{"formula": "CsCl-type LiAg", "sg": "Pm-3m", "xc": "r2SCAN", "polycrystalline Poisson's ratio ν (Hill average)": 0.364}